Cu3Zn2 (R-3m), on the lattice of Ag3Zn2 by PBE -> avg. NN distance rNN 2.640 Å, average distance from the Cu site to its 12 nearest neighbors 2.772 Å
monoclinic Sn₂Ge₃Te₅ (No. 12), sheared by +3.6% between the [100] and [010] axes by PBE -> avg. NN distance rNN 2.994 Å, shortest Te nearest-neighbour distance 2.960 Å, longest Te bond length in the first coordination shell 3.230 Å
V2O5 (Cmmm), on the lattice of Ta2O5 by PBEsol -> avg. NN distance rNN 1.914 Å, average distance from the V site to its 6 nearest neighbors 2.001 Å
cubic Lu₃InN (No. 221), in the Pr₃InN lattice by PBEsol -> avg. NN distance rNN 2.627 Å, average distance from the Lu site to its 2 nearest neighbors 2.426 Å
tetragonal calcium titanate perovskite, under biaxial strain of +2.4% in the (001) plane, other dimensions fixed by r2SCAN -> avg. NN distance rNN 2.071 Å, shortest Ti nearest-neighbour distance 1.949 Å, longest Ti bond length in the first coordination shell 1.988 Å
FeTe (Cmcm), on the lattice of VTe by PBEsol -> avg. NN distance rNN 2.748 Å, average distance from the Fe site to its 8 nearest neighbors 2.764 Å
monoclinic Al₈P₃As₅ (No. 3), in the Ga₈P₃As₅ lattice by r2SCAN -> avg. NN distance rNN 2.398 Å, average distance from the Al site to its 4 nearest neighbors 2.418 Å
orthorhombic LiCuAsCl (No. 59), in the LiAgAsCl lattice by PBEsol -> avg. NN distance rNN 2.435 Å, average distance from the Cu site to its 7 nearest neighbors 2.672 Å
Lu3PbS4 (Pm-3m), on the lattice of Lu3ScS4 by PBE -> avg. NN distance rNN 2.675 Å, average distance from the Pb site to its 6 nearest neighbors 2.675 Å
cubic Fe₃NiO (No. 221), in the Fe₃NiN lattice by PBEsol -> avg. NN distance rNN 2.009 Å, average distance from the O site to its 6 nearest neighbors 1.856 Å
orthorhombic WGeSi (No. 65), under biaxial strain of +2.4% in the (001) plane, other dimensions fixed by PBE -> avg. NN distance rNN 2.673 Å, shortest Si nearest-neighbour distance 2.638 Å, longest Si bond length in the first coordination shell 2.816 Å
InGa2N2As (P3m1), -3% biaxial strain in the (11-20) plane, other dimensions held by PBEsol -> avg. NN distance rNN 2.050 Å, shortest In nearest-neighbour distance 2.126 Å, longest In bond length in the first coordination shell 2.141 Å
monoclinic Cu₂In₂S₃Se (No. 5), +1% strain along the [010] axis, no transverse cell relaxation by PBEsol -> avg. NN distance rNN 2.353 Å, shortest In nearest-neighbour distance 2.500 Å, longest In bond length in the first coordination shell 2.597 Å
rhombohedral Sc₂LaAlO₆ (No. 146), in the Sc₂InAlO₆ lattice by PBEsol -> avg. NN distance rNN 1.972 Å, average distance from the La site to its 6 nearest neighbors 2.477 Å
Mg₃CuCl₈, 2D sheet, isotropic in-plane strain of +0.8% by PBE -> avg. NN distance rNN 2.466 Å, thickness between the outermost atoms 2.780 Å, shortest Mg nearest-neighbour distance 2.493 Å, longest Mg bond length in the first coordination shell 2.561 Å
monoclinic ZnCdSn₂O₆ (No. 8), -2.25% strain along the [001] axis, no transverse cell relaxation by PBE -> avg. NN distance rNN 2.047 Å, shortest Cd nearest-neighbour distance 2.125 Å, longest Cd bond length in the first coordination shell 2.347 Å
Sb₂Ge₂S₅, 2D sheet by PBE -> avg. NN distance rNN 2.698 Å, thickness between the outermost atoms 12.80 Å, lattice parameter a 3.888 Å, average distance from the Sb site to its 6 nearest neighbors 2.788 Å
monoclinic lanthanum tantalate (LaTaO₄) (No. 13), sheared by +4.5% between the [001] and [010] axes by PBE -> avg. NN distance rNN 2.017 Å, shortest Ta nearest-neighbour distance 1.885 Å, longest Ta bond length in the first coordination shell 2.263 Å
monoclinic Re₂S₃Se (No. 6), in the W₂S₃Se lattice by PBE+D3(BJ) -> avg. NN distance rNN 2.414 Å, average distance from the Re site to its 6 nearest neighbors 2.445 Å
GaAl2AsSb2 (Pm), +2.25% shear strain between [010] and [100] by PBE -> avg. NN distance rNN 2.576 Å, shortest As nearest-neighbour distance 2.492 Å, longest As bond length in the first coordination shell 2.591 Å
zinc-blende indium nitride, under biaxial strain of -2.4% in the (001) plane, other dimensions fixed by PBEsol -> avg. NN distance rNN 2.122 Å, shortest N nearest-neighbour distance 2.122 Å, longest N bond length in the first coordination shell 2.122 Å
orthorhombic Ba₃SrSn₄O₁₂ (No. 25), +2.4% strain along the [100] axis, no transverse cell relaxation by PBEsol -> avg. NN distance rNN 2.196 Å, shortest Sr nearest-neighbour distance 2.610 Å, longest Sr bond length in the first coordination shell 3.219 Å
cubic lead(II) sulfide (PbS) (No. 225), in the BaS lattice by PBE -> avg. NN distance rNN 3.223 Å, average distance from the Pb site to its 6 nearest neighbors 3.223 Å
trigonal Hf₃S₂Se₃Te (No. 156), under biaxial strain of +2.4% in the (0001) plane, other dimensions fixed by r2SCAN+D3(BJ) -> avg. NN distance rNN 2.650 Å, shortest S nearest-neighbour distance 2.567 Å, longest S bond length in the first coordination shell 2.570 Å